When fcc-Al(111)/C/fcc-Al(111) with an interfacial C areal density of 8 nm⁻² (aligned leads with parallel close-packed rows, layers given bottom to top) is calculated with r²SCAN (remark: this method missed its lab check; an idealized interface; the parted faces rebuild), the lowest work of separation over all cuts is 2.09 J m-2.
We ran r²SCAN with spin–orbit coupling + Boltzmann transport with a constant mean free path on niobium indium carbide MAX phase (structure optimized with r2SCAN) (remark: the same calculation in r2SCAN missed its lab check) and found that its apparent carrier concentration from the magnitude of the mean Hall coefficient at 295 K is 8.65 ×10²² cm⁻³ and its Hall mobility at 295 K normalized to a 1 nm mean free path is 0.481 cm2/V·s.
When the reaction Ru(tmm)(CO)3 → Ru(tmm)(CO)2* + CO* (Ru(tmm)(CO)3 = tricarbonyl(trimethylenemethane)ruthenium) at a full inhibitor layer of hexanethiol (bound by HexSH → C6H13S* + ½ H2; 5.6 per nm²), less one molecule per cell, on bare TiN(100) (1.78 nm² cell, gas at 10 Pa) is calculated with transition-state theory on optB88-vdW//r²SCAN+rVV10 (remark: not checked against measurements; a higher saddle may lie on the way; from a constrained structure, not a true saddle; its electronic state is in doubt; with estimated vibrations), the log10[k(250 °C)/s⁻¹] for the adsorbed precursor state reacting is -11.5.
We ran r²SCAN+rVV10//rev-vdW-DF2 on the reaction hfac* → CHC(CF3)O* + CF3CO* on Ir(111) (hfac: hexafluoroacetylacetonate) (remark: not checked against measurements) and found that its reaction energy relative to isolated adsorbed species, without coadsorbate interactions is -0.33 eV.
We ran PBEsol ΔSCF on r²SCAN geometries on In_Ga in beta-gallium oxide (C2/m) (charge 0, on the Ga site with 6 O at 1.94 to 2.07 Å, atom: O with 2 Ga at 1.82 Å and 1 In at 2.07 Å, 2.1 Å from the defect) (remark: such values missed their lab check) and found that its O 1s binding energy shift with respect to the corresponding site in the pristine bulk is -0.13 eV and its ΔE_B(O 1s) relative to the perfect-crystal O site average is -0.02 eV.
When a Zn atom (bonded to 4 O; to 5 O without the defect; 2.59 Å from the defect) at interstitial H (charge +1; as a hydroxyl; nearest metals Zn at 2.5 Å, Zn at 2.5 Å, Zn at 2.6 Å, Zn at 2.6 Å and Zn at 2.6 Å) in amorphous indium zinc oxide with an atomic In:Zn ratio of 1:3 is calculated with r²SCAN (remark: not checked against measurements; a learned potential made the glass; includes a lasting rearrangement of the glass; without the cell's charged background, about 0.2 eV higher per unit of positive charge; with the core hole its sign may differ), the initial-state Zn 1s core-level binding energy shift relative to the Zn average in the defect-free film is -0.07 eV and the initial-state Zn 1s core-level binding energy shift relative to the same atom in the defect-free structure is 0.30 eV.
We ran r²SCAN+rVV10//rev-vdW-DF2 on the step Mo(CH2CHCH2)* + H* ⟶ CH3CHCH2* + Mo* on the Mo(110) slab (remark: the same calculation in rev-vdW-DF2 missed its lab check) and found that its activation energy relative to the separately adsorbed reactants is 1.31 eV.
We ran HSE06 on r²SCAN geometries on an O atom (bonded to 2 Ga and 2 Zn; to 1 Ga and 3 Zn without the defect; 3.84 Å from the defect) at interstitial H (charge +1; as a hydroxyl; nearest metals Zn at 2.3 Å, Ga at 2.5 Å, In at 2.7 Å, Zn at 2.8 Å and Ga at 3.0 Å) in amorphous phase of In-Ga-Zn-O with 1:2:1 cation stoichiometry (remark: such values missed their lab check; a learned potential made the glass; includes a lasting rearrangement of the glass; the sign means little, as η is near 1) and found that its NQCC C_Q for ¹⁷O is 2.41 MHz.